Simulation summary

At the r²SCAN level, ferroelectric RbH2PO4 [Fdd2] shows an electronic contribution to the dielectric constant from r2SCAN of 2.27.